First-principles data

Compound; System; Theory; Remark; Result
alpha-cristobalite SiO2 (101) surface bearing 4.9 F per square nanometre; ligand transfer F* + Ga(CH3)3 → CH3* + GaF(CH3)2, which hands CH3 to a top Si atom (originally bonded to 3 O and 1 F), 1.63 nm² supercell; RPBE//r2SCAN+rVV10; r2SCAN+rVV10 missed its lab check on barriers; "intrinsic barrier from the adsorbed state 1.22 eV; E_TS relative to the separated reactants 1.48 eV; barrier for the reverse step, starting from the adsorbed products 0.97 eV; max_(i<j) (E_j − E_i) along the reaction path, including desorption 1.48 eV"
fluorinated monoclinic ZrO2(-111), with 18.0 F per nm²; etch step *ZrF5 + *O + HF(g) + H2O(g) → *ZrF5-F + *O-H + H2O(g) (HF splitting its H-F bond over ZrF5 and O, with H2O as the proton's relay), 1.33 nm² cell; HSE06-D3(BJ)//r2SCAN+rVV10; "not checked against measurements; a barrierless path may exist; a higher saddle may lie on the way; other bonds change too; the saddle covers only a later part of the step; the saddle may be that of another motion; the surface is metastable, as it has a lower form"; "E_TS − E_IS 1.26 eV; E_TS relative to the separated reactants -0.50 eV; max_(i<j) (E_j − E_i) along the reaction path, including desorption 1.99 eV"
(110)-oriented silicon terminated with one hydrogen per topmost surface atom; reaction Si-H* + GeH4 → Si-GeH3* + H2, surface cell area 1.25 nm²; r2SCAN+rVV10; this method missed its lab check on barriers; "transition-state energy relative to the adsorbed state 2.42 eV; apparent activation energy relative to the separated reactants 2.27 eV"
bare (100)-oriented Ge surface reconstructed into a p(2×2) pattern of tilted dimers; reaction PH3 → PH2* + H*, surface cell area 1.28 nm²; rev-vdW-DF2//r2SCAN+rVV10; "r2SCAN+rVV10 missed its lab check on barriers; a lower path may exist"; "transition-state energy relative to the adsorbed state 0.64 eV; apparent activation energy relative to the separated reactants -0.18 eV"
H-terminated Si(001)-(2×1); reaction SiCl2(g) + H* → SiHCl2* (insertion in a surface bond) at a surface Ge atom next to Ge, 2.36 nm² supercell; RPBE//r2SCAN+rVV10; not checked against measurements; "forward reaction barrier from the adsorbed state 0.54 eV; TS energy vs. separated reactants 0.75 eV; reverse activation barrier E_a(rev) 1.97 eV; effective energy barrier (largest climb from any state to any later state on the path) 0.75 eV"
bare NiSi(010), in the setting Pnma, whose b is the shortest axis; reaction SiMe3(NMe2) → SiMe3* + NMe2* (SiMe3(NMe2) = (dimethylamino)trimethylsilane), 1.13 nm² cell; r2SCAN+rVV10; "this method missed its lab check on barriers; the slab has a lower form"; "transition-state energy relative to the adsorbed state 0.99 eV; apparent activation energy relative to the separated reactants -0.56 eV"
bare TiN(100); "reaction HfCp(OMe)3 → C8H13HfO3* + H* (by C-H scission, with the H going to the surface's N; HfCp(OMe)3 = (cyclopentadienyl)trimethoxohafnium), 1.16 nm² cell"; optB88-vdW//r2SCAN+rVV10; "r2SCAN+rVV10 missed its lab check on barriers; crowded by its periodic images"; "transition-state energy relative to the adsorbed state 1.24 eV; apparent activation energy relative to the separated reactants -1.92 eV"
hydroxylated α-Al2O3(0001) with 15.3 bridging OH/nm²; "reaction O-H* + O-GaMe2* → (O)2GaMe* + CH4 (later ligand exchange; following O-H* + GaMe3 → O-GaMe2* + CH4; the grafted Ga is bonded to one O and one OH of the surface), 1.37 nm² supercell"; RPBE//r2SCAN+rVV10; r2SCAN+rVV10 missed its lab check on barriers; "E_a 1.25 eV; ΔE‡_rev (adsorbed products) 2.12 eV"
(111)-oriented copper with a clean surface; etch step HF(g) → F (on 3 Cu) + H (on 3 Cu) (HF breaking its H-F bond), 0.88 nm² supercell; RPBE//r2SCAN+rVV10; not checked against measurements; "intrinsic barrier from the adsorbed state 1.12 eV; E_TS relative to the separated reactants 1.13 eV; barrier height for the reverse reaction 0.91 eV"
otherwise bare Si(001)-(2×1) with one C atom immediately beneath the site; "reaction BH2* → BH* + H* (decomposition of an adsorbed fragment; the group's H moves to a surface Si atom that is three or more bonds from its site, and its B atom bonds to a surface Si atom that is two bonds from its site) at the two atoms of one dimer (Si-BH2 and Si-H), 2.36 nm² supercell"; r2SCAN+rVV10; "this method missed its lab check on barriers; the surface rearranged as it relaxed"; "E_a 0.87 eV; reverse activation barrier E_a(rev) 1.11 eV"
Si(001)-(2×1) with all other surface sites capped by H; "reaction Ge2H6(g) → GeH3* + GeH3* (dissociative adsorption; GeH3 goes to the Si atom and GeH3 to the As atom) at the two atoms of one dimer (bare Si and bare As), 2.36 nm² supercell"; RPBE//r2SCAN+rVV10; r2SCAN+rVV10 missed its lab check on barriers; "forward reaction barrier from the adsorbed state 0.50 eV; TS energy vs. separated reactants 0.87 eV; reverse activation barrier E_a(rev) 0.66 eV; effective energy barrier (largest climb from any state to any later state on the path) 0.87 eV"
Co native oxide surface model: wurtzite CoO(0001), 5.7 OH/nm², all bridging; reaction RuCp2 → Ru(C5H5)* + C5H5* (RuCp2 = bis(cyclopentadienyl)ruthenium), surface cell area 1.40 nm²; rev-vdW-DF2//r2SCAN+rVV10; "r2SCAN+rVV10 missed its lab check on barriers; a lower path may exist; the saddle covers only part of the step; this method nearly closes the oxide's gap"; "transition-state energy relative to the adsorbed state 2.18 eV; apparent activation energy relative to the separated reactants 1.62 eV"
amorphous HfO2 surface bearing 6.7 OH groups per nm²; reaction Si(nBu)(OH)3 → Si(nBu)(OH)2* + OH* (Si(nBu)(OH)3 = butyltrihydroxysilane), surface cell area 1.19 nm²; r2SCAN+rVV10; "this method missed its lab check on barriers; one patch of a glass that a learned potential made; other bonds change too"; "transition-state energy relative to the adsorbed state 0.79 eV; apparent activation energy relative to the separated reactants -1.18 eV"
β-phase Si3N4 (0001) surface functionalized with fluorine at 6.0 atoms/nm² and NH at 6.0 groups/nm²; etch step (*N)2(*NH)SiF + HF(g) → (*N)2SiF2···*NH2 (HF adding across the Si-N back bond (to *NH)), cell area 1.50 nm²; HSE06-D3(BJ)//r2SCAN+rVV10 with a CCSD(T) cluster correction; r2SCAN+rVV10 missed its lab check on barriers; "ΔE‡ relative to the adsorbed reactants 1.39 eV; E_TS (relative to separated reactants) 1.21 eV; backward barrier 0.87 eV"
amorphous Si2N2O with 1.7 NH2, 3.4 OH and 3.4 NH per nm²; reaction O-H* + PH2(tBu) → O-PH(tBu)* + H2 (PH2(tBu) = (tert-butyl)phosphine), 1.18 nm² cell; HSE06-D3(BJ)//r2SCAN+rVV10; "r2SCAN+rVV10 missed its lab check on barriers; its edge-sharing tetrahedra may be unusually reactive; one patch of a glass that a learned potential made; the slab has a lower form"; "transition-state energy relative to the adsorbed state 2.60 eV; apparent activation energy relative to the separated reactants 1.97 eV"
clean (110) facet of W; "reaction Ru(PhEt)(Et-chd) → C16H21Ru* + H* (by C-H scission; Ru(PhEt)(Et-chd) = (1-ethyl-1,4-cyclohexadiene)(ethylbenzene)ruthenium), surface cell area 1.13 nm²"; RPBE//r2SCAN+rVV10; "r2SCAN+rVV10 missed its lab check on barriers; crowded by its periodic images; the adsorbed molecule has a nearly broken bond"; transition-state energy relative to the adsorbed state 0.26 eV
hydroxylated wurtzite ZnO(0001), with 5.6 bridging OH per nm²; "reaction O-GaMe2* + H2O → O-GaMe(OH)* + CH4 (co-reactant's ligand exchange; following O-H* + GaMe3 → O-GaMe2* + CH4; the grafted Ga is bonded to one O and one OH of the surface), 1.08 nm² cell"; ωB97M-V//r2SCAN+rVV10; "r2SCAN+rVV10 missed its lab check on barriers; the barrier may be largely the molecule's release from another site; the polar slab has an unscreened field"; "forward reaction barrier from the adsorbed state 1.21 eV; TS energy vs. separated reactants 0.07 eV; ΔE‡_rev (adsorbed products) 1.58 eV; ΔE‡_overall, largest rise from any state to a subsequent one, desorption step included 1.28 eV"
hydrogen-passivated germanium (110) surface; reaction H* + H* → H2(g) (recombinative desorption) at two top atoms that surface each other across a trough (Ge-H and Sn-H), 1.36 nm² supercell; r2SCAN+rVV10; this method missed its lab check on barriers; "E_a 1.37 eV; ΔE‡_rev (adsorbed products) 0.08 eV; ΔE‡_overall, largest rise from any state to a subsequent one, desorption step included 1.37 eV"
a-AlN; reaction Al-N + NH3 → Al-NH2 + H-N of one molecule with one Al-N bond, one typical reaction site, bond length 1.9 Å, first shell of the attacked Al: 4 N, of the leaving N: 4 Al at 112°, 116° and 121° to the bond; rev-vdW-DF2 on r2SCAN+rVV10 geometries; "barely checked against measurements; a learned potential made the glass; other bonds change too; probably about 0.2 eV too low, to judge by coupled cluster on molecules; the search is unsure in glasses with a metal; next to no barrier is left with zero-point energy; the attacked bond doesn't fully break"; reaction barrier measured from the molecule's most stable state beside the bond 0.12 eV
amorphous TiO2 surface with OH groups at a density of 4.1 nm⁻², following the adsorption step Ru(PhEt)(Et-chd) + O-H* → O-Ru(PhEt)(Et-chd·H)*; reaction Ru(PhEt)(Et-chd·H)* + H2 → Ru(Et-chd·H)(H2)* + PhEt (with the co-reactant's H-H bond parted), surface cell area 1.46 nm²; rev-vdW-DF2//r2SCAN+rVV10; "not checked against measurements; a lower path may exist; from a constrained structure, not a true saddle; one patch of a glass that a learned potential made; the precursor's own reaction is doubtful"; "transition-state energy relative to the adsorbed state 0.58 eV; apparent activation energy relative to the separated reactants 0.48 eV"